crystal & space group & system & method & remark & result \\
\hline
YSc5WO12 & P1 & +2% biaxial strain in the (001) plane, other dimensions held & DFT-r2SCAN & - & total energy per atom referenced to zero strain 11.44 meV atom⁻¹; direction-averaged in-plane stress σ$_{ip}$ (positive for tension) 7.452 GPa \\
Be$_{4}$OSe$_{3}$ & P$\bar{4}$3m, no. 215 & +2% uniaxial strain along [110], other dimensions held & PET-OMat-S (machine-learned potential) & - & total energy per atom referenced to zero strain 3.267 meV atom⁻¹; σ$_{uniaxial}$ (tensile > 0) 3.520 GPa \\
WMo2Cr & F-43m & - & DFT-PBEsol & without LO-TO splitting & highest Γ-point phonon frequency 258 cm⁻¹ \\
Ag$_{2}$SbSn & R$\bar{3}$m, no. 166 & - & WC & doubtful: it includes the strain energy of another functional's geometry & enthalpy of formation 0.1 eV per atom \\
In4AsBi3 & R3m & on the lattice of Ga4AsBi3 & DFT-HSE06 & - & mean density of states in a window of roughly ±0.2 eV centred on E$_{F}$ 0.032 states/eV per atom \\
Ni$_{2}$W & Immm, no. 71 & - & DFT-HSE06 & - & enthalpy of formation 0.1 eV per atom \\
Ca2BiBr & R-3m & +2% uniaxial strain along [0001] & DFT-r2SCAN & - & lowest optical phonon frequency at Γ (imaginary shown as negative) 35.25 cm⁻¹ \\
AlF$_{4}$Ga$_{2}$InO$_{4}$ & Amm2, no. 38 & - & DFT-r2SCAN & - & calculated energy band gap 2.7 eV \\
ilmenite-type NaNbO$_{3}$ & R$\bar{3}$, no. 148 & -1% biaxial strain in the (0001) plane & DFT-PBEsol & - & total energy per atom referenced to zero strain 2.307 meV atom⁻¹; direction-averaged in-plane stress σ$_{ip}$ (positive for tension) -2.911 GPa \\
InNbO$_{4}$ & P2$_{1}$/c, no. 14 & - & DFT-PBEsol & - & lowest optical phonon frequency at Γ (imaginary shown as negative) -100.6 cm⁻¹; direction-averaged optical dielectric constant 5.880; mean long-wavelength refractive index 2.425 \\
Cd$_{2}$SSe$_{4}$TeZn$_{4}$ & P1, no. 1 & - & DD-r²SCANH & - & calculated energy band gap 2.6 eV \\
Al$_{3}$GaN$_{5}$Sc & P1, no. 1 & - & DFT-HSE06 & - & average distance between Sc and its 4 nearest neighbours 2.074 Å \\